Computed values

r2SCAN+rVV10 with HSE06 band edges run on Zn3BeTe4 in I-42m, Te on Zn's site, site 2a at 0 0 0 finished: unpaired-spin count for q = +2 = 0.00, unpaired-spin count for q = +1 = 1, unpaired-spin count for q = 0 = 0.00, unpaired-spin count for q = -1 = 1, unpaired-spin count for q = -2 = 0.00
r2SCAN with HSE06 band edges run on ordered Ga0.5Al1.5O3 in P-1, #2, O_i defect (remark: further charges may be stable) finished: unpaired-spin count for q = 0 = 0.00, unpaired-spin count for q = -1 = 1, unpaired-spin count for q = -2 = 0.00